Relaxed structures from a DFT study of interstitial N at the 90° Shockley partial in C (Fd-3m)

They can include metastable forms and reference structures, such as a clean host or a free molecule. Learned potentials proposed many of the starting structures, and made any amorphous part.

The defect in the dipole's cell (C576N, charge +1), relaxed in r2SCAN:
577
Lattice="12.3639 -12.4029 0.0097 13.8274 12.4029 -0.0127 0 0 10.0687" pbc="T T T"
C 12.937 -10.571 0.015
C 14.344 -10.035 0.016
C 9.917 -8.532 0.007
C 14.281 -8.491 0.011
C 11.367 -7.995 0.008
C 15.703 -7.957 0.009
C 11.34 -6.442 0.006
C 15.69 -6.431 0.008
C 12.799 -5.924 0.008
C 17.131 -5.924 0.003
C 12.818 -4.379 0.008
C 17.149 -4.403 0.009
C 14.286 -3.87 0.007
C 18.597 -3.921 0.021
C 9.894 -3.848 0.004
C 22.851 -2.45 0.01
C 18.639 -2.389 0.032
C 9.957 -2.291 0.007
C 14.353 -2.327 0.006
C 2.365 -1.813 0.015
C 11.474 -1.792 0.007
C 15.824 -1.827 0.001
C 2.203 -0.246 0.032
C 11.623 -0.246 0.018
C 0.719 0.262 0.016
C 4.982 0.318 0.045
C 13.107 0.26 0.005
C 22.46 1.72 0.016
C 13.235 1.807 0.008
C 17.562 1.772 0.027
C 4.835 1.894 0.006
C 8.993 1.929 0.018
C 14.712 2.319 0.007
C 23.858 2.319 0.004
C 10.423 2.376 0.008
C 10.479 3.901 0.007
C 14.792 3.866 0.005
C 19.194 3.852 0.028
C 20.733 4.314 -0.005
C 11.924 4.394 0.005
C 16.271 4.38 0.007
C 7.637 5.948 0
C 11.951 5.924 0.005
C 16.302 5.933 0.003
C 9.079 6.433 0.014
C 13.395 6.44 0.002
C 17.773 6.457 0.004
C 9.081 7.939 0.029
C 13.384 7.979 0.001
C 17.761 8.017 -0.002
C 10.513 8.445 0.005
C 14.821 8.507 -0.001
C 14.763 10.052 -0.001
C 11.878 10.525 -0.004
C 20.092 -1.954 0.124
C 19.006 2.299 0.065
C 8.772 0.446 0.174
C 20.454 -0.494 0.444
C 7.272 0.457 0.842
C 21.932 -0.472 1.11
C 6.944 1.945 1.139
C 7.659 -3.819 1.231
C 7.673 -2.235 1.202
C 9.261 -1.743 1.249
C 18.092 -0.315 1.232
C 15.279 0.246 1.248
C 21.544 2.214 1.239
C 8.323 2.475 1.249
C 21.486 3.804 1.246
C 5.481 4.462 1.232
C 10.774 -10.596 1.273
C 12.191 -10.053 1.274
C 12.112 -8.506 1.268
C 16.426 -8.466 1.261
C 9.146 -8.035 1.261
C 13.547 -7.98 1.268
C 9.125 -6.458 1.259
C 13.526 -6.438 1.266
C 17.842 -6.435 1.256
C 19.284 -5.954 1.268
C 6.171 -5.945 1.265
C 10.601 -5.93 1.264
C 14.972 -5.921 1.266
C 19.293 -4.454 1.28
C 6.167 -4.35 1.255
C 10.616 -4.369 1.265
C 14.993 -4.387 1.266
C 20.726 -3.976 1.319
C 12.101 -3.861 1.267
C 16.445 -3.888 1.266
C 16.505 -2.35 1.263
C 3.132 -2.318 1.275
C 12.168 -2.315 1.268
C 22.136 -1.967 1.271
C 17.957 -1.874 1.271
C 4.592 -1.76 1.282
C 13.658 -1.807 1.265
C 13.789 -0.263 1.26
C 4.44 -0.198 1.343
C 9.512 -0.192 1.312
C 24.765 0.236 1.256
C 2.898 0.294 1.304
C 10.968 0.281 1.284
C 19.847 1.694 1.29
C 11.092 1.831 1.271
C 15.403 1.792 1.272
C 2.719 1.857 1.268
C 12.551 2.329 1.269
C 16.893 2.291 1.283
C 4.104 2.406 1.259
C 12.623 3.872 1.265
C 16.99 3.853 1.27
C 8.342 3.961 1.259
C 9.78 4.424 1.265
C 14.086 4.384 1.264
C 18.491 4.368 1.283
C 9.797 5.934 1.271
C 14.116 5.928 1.262
C 18.514 5.939 1.267
C 11.235 6.435 1.266
C 15.575 6.449 1.261
C 11.229 7.956 1.267
C 15.562 7.999 1.259
C 12.653 8.487 1.261
C 17.018 8.533 1.258
C 12.603 10.025 1.257
C 14.012 10.564 1.257
C 13.87 12.134 1.259
C 20.732 -2.485 1.362
C 19.549 0.158 1.445
C 7.369 -0.159 2.316
C 7.019 -1.7 2.449
C 22.504 0.188 2.447
C 6.205 2.472 2.435
C 12.936 -10.569 2.531
C 14.344 -10.033 2.534
C 9.904 -8.534 2.52
C 14.28 -8.492 2.527
C 11.361 -7.998 2.523
C 15.703 -7.964 2.524
C 6.913 -6.47 2.52
C 11.337 -6.444 2.523
C 15.688 -6.438 2.524
C 8.388 -5.931 2.515
C 12.798 -5.926 2.524
C 17.124 -5.933 2.519
C 12.818 -4.381 2.524
C 17.139 -4.422 2.525
C 8.393 -4.344 2.508
C 18.578 -3.956 2.531
C 14.285 -3.871 2.524
C 5.431 -3.82 2.521
C 9.889 -3.84 2.524
C 18.598 -2.47 2.541
C 22.837 -2.416 2.534
C 9.941 -2.281 2.53
C 14.352 -2.329 2.522
C 5.392 -2.22 2.513
C 2.356 -1.814 2.529
C 11.468 -1.788 2.532
C 15.818 -1.829 2.519
C 15.939 -0.281 2.506
C 24.052 -0.301 2.486
C 2.197 -0.245 2.538
C 11.617 -0.245 2.548
C 17.399 0.194 2.477
C 0.723 0.264 2.523
C 13.11 0.261 2.534
C 17.625 1.744 2.537
C 13.237 1.807 2.529
C 22.333 1.75 2.491
C 4.811 1.944 2.525
C 8.96 1.878 2.517
C 14.716 2.316 2.527
C 23.802 2.315 2.503
C 10.407 2.353 2.526
C 19.245 3.819 2.543
C 10.47 3.89 2.523
C 14.797 3.864 2.523
C 6.201 3.969 2.473
C 20.746 4.339 2.515
C 11.92 4.388 2.523
C 16.28 4.377 2.524
C 7.629 4.456 2.51
C 11.948 5.92 2.523
C 16.308 5.935 2.52
C 7.637 5.956 2.523
C 9.08 6.435 2.535
C 13.393 6.439 2.52
C 17.785 6.461 2.52
C 13.382 7.979 2.518
C 17.774 8.032 2.515
C 10.505 8.46 2.53
C 14.818 8.506 2.516
C 14.758 10.051 2.514
C 11.86 10.539 2.511
C 8.819 0.316 2.553
C 19.223 2.238 2.564
C 9.081 7.939 2.551
C 19.982 -1.943 2.651
C 5.032 0.447 2.697
C 19.652 -0.452 2.944
C 6.521 0.454 3.375
C 18.146 -0.438 3.615
C 7.665 -2.232 3.75
C 21.954 -0.322 3.744
C 6.848 1.934 3.67
C 10.745 -10.594 3.777
C 12.177 -10.054 3.783
C 12.107 -8.507 3.783
C 16.425 -8.461 3.788
C 9.155 -8.014 3.78
C 13.545 -7.982 3.785
C 9.133 -6.448 3.777
C 13.524 -6.44 3.784
C 17.844 -6.434 3.776
C 6.173 -5.943 3.781
C 10.604 -5.925 3.78
C 14.969 -5.925 3.783
C 19.284 -5.945 3.79
C 6.168 -4.352 3.776
C 10.619 -4.368 3.781
C 14.99 -4.393 3.784
C 19.293 -4.441 3.8
C 20.727 -3.955 3.824
C 12.104 -3.861 3.783
C 16.438 -3.898 3.783
C 7.656 -3.819 3.767
C 16.492 -2.372 3.783
C 3.122 -2.326 3.779
C 12.173 -2.316 3.785
C 17.927 -1.922 3.772
C 22.098 -1.898 3.783
C 4.56 -1.761 3.777
C 13.664 -1.807 3.782
C 9.222 -1.743 3.808
C 13.797 -0.262 3.785
C 4.291 -0.191 3.839
C 15.284 0.246 3.773
C 24.744 0.241 3.753
C 2.848 0.288 3.805
C 10.918 0.287 3.819
C 11.082 1.831 3.79
C 15.422 1.791 3.781
C 2.715 1.861 3.784
C 12.547 2.327 3.783
C 16.941 2.293 3.779
C 21.578 2.289 3.783
C 4.104 2.422 3.785
C 8.287 2.394 3.759
C 17.008 3.849 3.779
C 21.518 3.843 3.773
C 8.325 3.924 3.769
C 12.622 3.871 3.781
C 9.77 4.407 3.781
C 14.086 4.383 3.778
C 18.51 4.354 3.786
C 5.484 4.459 3.753
C 9.791 5.926 3.787
C 14.116 5.927 3.777
C 18.522 5.933 3.777
C 11.232 6.43 3.781
C 15.574 6.448 3.775
C 11.226 7.954 3.78
C 15.561 7.997 3.773
C 12.65 8.489 3.775
C 17.013 8.53 3.771
C 12.599 10.032 3.77
C 14.011 10.567 3.77
C 13.868 12.136 3.76
C 20.72 -2.447 3.859
C 9.366 -0.196 3.858
C 20.121 1.725 3.855
C 20.5 0.182 3.993
C 6.429 -0.177 4.829
C 12.936 -10.569 5.044
C 14.344 -10.035 5.047
C 9.912 -8.527 5.04
C 14.281 -8.49 5.044
C 11.364 -7.994 5.042
C 15.703 -7.957 5.042
C 6.915 -6.465 5.042
C 11.339 -6.441 5.041
C 15.69 -6.43 5.042
C 8.391 -5.931 5.034
C 12.799 -5.924 5.042
C 17.13 -5.923 5.038
C 8.399 -4.352 5.025
C 12.819 -4.379 5.042
C 17.149 -4.402 5.044
C 14.287 -3.869 5.042
C 5.4 -3.847 5.034
C 9.895 -3.845 5.038
C 22.833 -2.426 5.035
C 5.344 -2.291 5.026
C 9.958 -2.29 5.042
C 14.355 -2.326 5.041
C 2.364 -1.812 5.048
C 11.475 -1.791 5.042
C 15.828 -1.828 5.036
C 6.797 -1.725 4.961
C 15.992 -0.286 5.007
C 24.099 -0.293 5.012
C 17.549 0.203 4.97
C 22.651 0.185 4.981
C 0.718 0.264 5.047
C 13.109 0.26 5.039
C 17.673 1.749 5.012
C 13.237 1.806 5.038
C 22.372 1.756 5.034
C 4.835 1.894 5.04
C 14.718 2.317 5.032
C 23.817 2.326 5.031
C 10.422 2.376 5.042
C 6.207 2.452 4.967
C 19.252 3.827 5.045
C 10.478 3.901 5.04
C 14.797 3.864 5.033
C 6.197 3.959 5.002
C 20.749 4.347 5.033
C 7.628 4.447 5.025
C 11.923 4.394 5.038
C 16.279 4.378 5.03
C 11.95 5.924 5.038
C 16.305 5.933 5.031
C 7.636 5.95 5.034
C 9.078 6.437 5.047
C 13.394 6.442 5.035
C 17.777 6.458 5.029
C 13.383 7.981 5.033
C 17.763 8.018 5.027
C 10.505 8.458 5.033
C 14.82 8.508 5.031
C 14.762 10.053 5.031
C 11.863 10.538 5.024
C 18.596 -3.917 5.057
C 18.635 -2.385 5.068
C 2.202 -0.245 5.064
C 11.624 -0.246 5.052
C 4.983 0.318 5.079
C 8.992 1.929 5.053
C 19.239 2.242 5.074
C 9.077 7.946 5.061
C 20.079 -1.924 5.16
C 8.772 0.446 5.209
C 20.411 -0.438 5.458
C 7.272 0.458 5.877
C 21.918 -0.455 6.127
C 7.673 -2.234 6.237
C 6.944 1.945 6.173
C 10.784 -10.594 6.287
C 12.196 -10.052 6.296
C 12.115 -8.505 6.299
C 16.426 -8.466 6.295
C 9.15 -8.03 6.299
C 13.549 -7.979 6.301
C 9.127 -6.454 6.296
C 13.527 -6.437 6.301
C 17.842 -6.434 6.291
C 19.284 -5.951 6.302
C 6.172 -5.938 6.298
C 10.602 -5.928 6.3
C 14.973 -5.92 6.3
C 19.293 -4.45 6.315
C 10.617 -4.367 6.3
C 14.994 -4.386 6.301
C 6.168 -4.347 6.291
C 12.103 -3.86 6.301
C 16.447 -3.886 6.302
C 7.66 -3.816 6.266
C 3.132 -2.318 6.307
C 12.17 -2.314 6.303
C 16.508 -2.347 6.301
C 22.128 -1.953 6.297
C 17.96 -1.869 6.312
C 4.592 -1.76 6.315
C 13.661 -1.806 6.299
C 9.261 -1.742 6.283
C 13.793 -0.262 6.292
C 18.103 -0.306 6.281
C 9.512 -0.191 6.346
C 15.289 0.247 6.276
C 24.764 0.237 6.275
C 2.898 0.294 6.336
C 10.968 0.281 6.318
C 11.092 1.831 6.303
C 15.413 1.793 6.279
C 2.719 1.857 6.3
C 21.559 2.222 6.311
C 12.552 2.329 6.299
C 16.913 2.297 6.27
C 4.104 2.406 6.292
C 8.323 2.475 6.284
C 21.492 3.813 6.291
C 12.624 3.872 6.296
C 16.996 3.858 6.282
C 8.342 3.961 6.293
C 9.779 4.425 6.298
C 14.086 4.384 6.293
C 18.494 4.387 6.284
C 5.482 4.463 6.266
C 9.797 5.935 6.303
C 14.116 5.928 6.292
C 18.514 5.947 6.283
C 11.235 6.436 6.296
C 15.575 6.449 6.29
C 11.228 7.958 6.294
C 15.562 7.999 6.29
C 12.652 8.488 6.29
C 17.017 8.533 6.289
C 12.602 10.026 6.283
C 14.011 10.564 6.286
C 13.869 12.134 6.284
C 20.725 -3.968 6.35
C 20.728 -2.472 6.388
C 4.44 -0.198 6.376
C 19.862 1.718 6.407
C 19.557 0.177 6.528
C 7.369 -0.159 7.35
C 8.393 -4.344 7.543
C 5.392 -2.22 7.548
C 7.019 -1.7 7.484
C 15.944 -0.274 7.543
C 24.072 -0.313 7.509
C 17.406 0.214 7.514
C 22.556 0.16 7.472
C 22.454 1.727 7.492
C 17.561 1.785 7.536
C 14.718 2.318 7.549
C 23.859 2.31 7.518
C 6.205 2.472 7.47
C 14.795 3.866 7.55
C 19.195 3.886 7.547
C 6.201 3.969 7.507
C 20.736 4.335 7.546
C 16.275 4.381 7.547
C 7.63 4.456 7.544
C 16.305 5.938 7.548
C 17.781 6.465 7.548
C 13.383 7.978 7.549
C 17.772 8.034 7.546
C 14.819 8.505 7.548
C 14.759 10.05 7.545
C 11.871 10.53 7.539
C 12.941 -10.57 7.56
C 14.346 -10.033 7.565
C 9.919 -8.534 7.551
C 14.282 -8.491 7.561
C 11.368 -7.996 7.557
C 15.704 -7.964 7.558
C 6.91 -6.469 7.558
C 11.341 -6.443 7.557
C 15.689 -6.437 7.558
C 8.387 -5.931 7.551
C 12.8 -5.924 7.559
C 17.125 -5.932 7.554
C 12.82 -4.379 7.559
C 17.14 -4.419 7.561
C 18.58 -3.953 7.567
C 14.287 -3.869 7.559
C 5.43 -3.818 7.555
C 9.889 -3.84 7.559
C 18.603 -2.464 7.58
C 22.849 -2.431 7.557
C 9.941 -2.28 7.564
C 14.354 -2.326 7.557
C 2.356 -1.815 7.561
C 11.468 -1.787 7.566
C 15.82 -1.824 7.555
C 2.197 -0.246 7.57
C 11.617 -0.244 7.581
C 0.724 0.262 7.553
C 8.819 0.316 7.588
C 13.112 0.262 7.565
C 13.239 1.808 7.556
C 4.81 1.944 7.559
C 8.961 1.878 7.551
C 10.408 2.353 7.559
C 19.051 2.371 7.558
C 10.471 3.89 7.556
C 11.921 4.388 7.555
C 11.948 5.92 7.554
C 7.638 5.956 7.556
C 9.081 6.434 7.566
C 13.394 6.439 7.552
C 9.083 7.937 7.58
C 10.51 8.453 7.556
C 19.996 -1.948 7.686
C 5.032 0.447 7.731
C 19.692 -0.463 7.988
C 6.52 0.454 8.409
C 18.159 -0.412 8.667
C 6.848 1.934 8.705
C 10.779 -10.601 8.81
C 12.194 -10.057 8.818
C 12.113 -8.508 8.818
C 16.425 -8.461 8.822
C 9.16 -8.023 8.812
C 13.548 -7.981 8.819
C 9.132 -6.453 8.811
C 13.526 -6.439 8.818
C 17.844 -6.434 8.81
C 6.168 -5.944 8.816
C 10.605 -5.928 8.815
C 14.971 -5.924 8.817
C 19.285 -5.947 8.824
C 6.166 -4.352 8.811
C 10.618 -4.369 8.815
C 14.991 -4.391 8.818
C 19.295 -4.444 8.834
C 12.104 -3.861 8.817
C 16.44 -3.895 8.818
C 7.655 -3.819 8.801
C 16.495 -2.366 8.818
C 3.122 -2.327 8.814
C 12.173 -2.316 8.819
C 7.665 -2.232 8.784
C 17.933 -1.911 8.811
C 22.141 -1.948 8.821
C 4.559 -1.762 8.812
C 13.662 -1.806 8.816
C 9.222 -1.743 8.843
C 22.056 -0.421 8.786
C 13.794 -0.26 8.818
C 15.276 0.249 8.806
C 24.762 0.232 8.788
C 2.847 0.287 8.839
C 11.083 1.831 8.823
C 15.401 1.798 8.813
C 2.714 1.86 8.819
N 19.451 1.885 8.842
C 21.778 2.244 8.766
C 12.55 2.328 8.816
C 16.884 2.311 8.813
C 4.104 2.421 8.82
C 8.288 2.394 8.793
C 21.517 3.811 8.796
C 8.325 3.924 8.802
C 12.623 3.871 8.814
C 16.98 3.865 8.813
C 9.771 4.406 8.814
C 14.086 4.383 8.812
C 18.476 4.389 8.82
C 5.484 4.458 8.787
C 9.792 5.924 8.82
C 14.115 5.927 8.811
C 18.508 5.947 8.813
C 11.234 6.428 8.814
C 15.574 6.447 8.81
C 11.23 7.949 8.813
C 15.561 7.996 8.807
C 12.655 8.484 8.808
C 17.013 8.528 8.806
C 12.607 10.024 8.804
C 14.016 10.563 8.804
C 13.876 12.132 8.793
C 20.733 -3.966 8.856
C 20.739 -2.468 8.892
C 4.29 -0.191 8.874
C 9.366 -0.196 8.892
C 10.918 0.287 8.853
C 20.657 1.423 8.896
C 20.685 0.028 9.046
C 6.429 -0.178 9.863
C 6.796 -1.726 9.995
C 15.979 -0.284 10.043
C 22.704 0.146 10.035
C 17.517 0.211 10.016
C 6.207 2.452 10.002
C 6.197 3.958 10.036
C 6.908 -6.478 10.071
C 8.387 -5.939 10.067
C 8.396 -4.356 10.059
C 5.399 -3.849 10.07
C 5.343 -2.292 10.061
C 24.13 -0.309 10.06
C 7.629 4.445 10.059
